Simulation summary

- alpha-ZnAl₂S₄: r²SCAN+rVV10 density 3.30 g/cm³, energy above the convex hull of competing phases -40 meV atom⁻¹, crystal binding energy relative to isolated atoms 4.28 eV/atom [experiment: density = 3.3 g/cm³ (spinel, experimental density)]
- NaCdSbS₃ (C2/c): r²SCAN+rVV10 density 4.30 g/cm³, energy above the convex hull of competing phases 1 meV atom⁻¹, crystal binding energy relative to isolated atoms 3.22 eV/atom [experiment: NaCdSbS3 (monoclinic): density = 4.23 g/cm³ (X-ray density from unit cell)]
- NaCuS₂ (sodium copper sulfide) (P2₁/c): DD-r²SCANH with spin-orbit coupling DD-r2SCANH minimum direct gap minus fundamental gap 0.44 eV
- HgBeTe₂ (mercury beryllium telluride) (I4̄2d): HSE06 calculated bandgap energy 1.9 eV
- ordered Hf₀.₂Zr₀.₈N (R3̄m): a learned potential, on slabs that it relaxed and DFT didn't area-weighted surface energy of the Wulff shape (MLIP-relaxed slabs, no DFT relaxation) 2.47 J m-2, fractional contribution of the dominant facet family to the Wulff surface area, using MLFF-relaxed rather than DFT-relaxed slabs 31 %, flatness of the Wulff construction from slabs optimized with a machine-learned interatomic potential and not with DFT 1, elongation of the equilibrium crystal shape from slabs relaxed with a machine-learned potential rather than DFT 1.2, sphericity Ψ of the Wulff construction from slabs optimized with a machine-learned interatomic potential and not with DFT 0.93
- smirnite (Bi₂O₂(TeO₃)), scheme: MBD-FI, parts: layers: HSE06+MBD-FI (on r²SCAN+rVV10's structures) exfoliation energy at the HSE06+MBD-FI level 27.35 meV/Å²
- cristobalite-type GeO₂ (P4₁2₁2), selenium substitutional on germanium: the study of a defect in HSE06 (with r²SCAN's lattice and size correction) donor level below the CBM (HSE06) 2.97 eV, min(E_T − E_V, E_C − E_T) for the deepest defect level in HSE06 2.56 eV
- hexagonal TiB₂, (101̄1) slab: BEEF-vdW, on RPBE's structures BEEF-vdW hydrogen adsorption energy E_ads -0.86 eV
- Mg₅ZnO₆ (magnesium zinc oxide) (C2/m): DD-r²SCANH with spin-orbit coupling DD-r2SCANH minimum direct gap minus fundamental gap 0.36 eV
- ordered Cd₀.₇₅Zn₀.₂₅Te (I4̄2m): HSE06+D3 magnetization M 0.0 μB/atom
- rock-salt VH (Fm-3m), (311) surface: r2SCAN γ_surf 1.8 J m-2
- Sr₆ScGa(BO₃)₆ (R3̄): r2SCAN E_f -3.0 eV/atom
- Nb₂Se (niobium selenide) (C2/m): r²SCAN+rVV10 shear elastic modulus 62 GPa, elastic modulus (E) 162 GPa
- Hf2TiN (C2221): r2SCAN average volume per atom 16 Å^3/atom
- AgMoO₂(AsO₄) (P2₁2₁2₁), (010) slab: r2SCAN ionization energy 7.2 eV
- VSe2I2 (C2/m): HSE06 calculated bandgap energy 1.7 eV
- BaEr2Se4 (Pnma): r²SCAN+rVV10 shear elastic modulus 32 GPa, elastic modulus (E) 82 GPa
- Nb₂C (niobium carbide) (P3̄m1), Rh in dilute solid solution: r2SCAN enthalpy of solution of Rh substituting for Nb 1.07 eV, heat of solution of rhodium on the niobium sublattice at the solubility limit 1.76 eV, ΔV per Rh-for-Nb substitution -4.1 Å³, Rh_Nb–vacancy binding energy 1.08 eV
- Sc₃₂N₃₁ (scandium nitride) (Pm3̄m), NSP calculation: r2SCAN density 4.27 g/cm³, crystal binding energy relative to isolated atoms 6.56 eV/atom, DOS(E_F) 0.06 per eV per atom
- Cu₂₄Ta₇PSe₃₂ (P4̄3m): r²SCANh calculated band gap in the presence of spin-orbit coupling 1.93 eV, density 5.95 g/cm³, energy above the convex hull of competing phases 18 meV atom⁻¹
- tetragonal Na3PS4 (P-421c): r2SCAN magnetization M 0.0 μB/atom
- Sr₂Fe₂Ge₂N (C2/m): r2SCAN maximum local moment m_max 2.49 Bohr magnetons, net magnetization 0.00 T, Fermi-level spin polarization magnitude 0.00 %, lowest energy among non-FM spin configurations, referenced to FM -313 meV per magnetic atom
- K₄CaBr₆ (potassium calcium bromide) (R3̄c), (101̄1) slab: r²SCAN+rVV10 γ_surf 0.3 J m-2
- In₇GaV₈O₂₈ (indium gallium vanadium oxide) (C2): r²SCAN+U bulk modulus B 138 GPa
- Sn₂O(CN₂) (Pccn), (111) slab: HSE06, as a correction to r²SCAN+rVV10 (remark: about 0.3 eV more on a face of like energy) ionization energy of the lowest-energy surface (HSE06) 4.94 eV, electron affinity χ calculated with HSE06 3.23 eV
- Nb6InBi (Pm-3), (211) surface: r2SCAN γ_surf 1.8 J m-2
- Sr₄FeO₆ (strontium iron oxide) (C2/c): r2SCAN shear elastic modulus 55 GPa, elastic modulus (E) 139 GPa
- K₂PdS₂ (potassium palladium sulfide) (Immm), neutral palladium monovacancy, under palladium-rich conditions: r²SCAN+rVV10 ΔE_f 2.6 eV
- CuHg₂GaSe₄ (copper mercury gallium selenide) (I4̄2m): r2SCAN density 6.93 g/cm³, energy above the convex hull of competing phases 16 meV atom⁻¹, crystal binding energy relative to isolated atoms 2.62 eV/atom
- Ca-La-Ni-Pb compound CaLaNi₂Pb₂ (P3̄m1), (0001) slab: r2SCAN r²SCAN adsorption energy E_ads of molecularly adsorbed NH₃ -0.70 eV
- zinc-blende BePo (F-43m): r2SCAN average volume per atom 25 Å^3/atom
- gamma2-Mn₅Al₈ (R3m): r2SCAN (remark: the magnetic order is undecided) magnetization M 0.3 μB/atom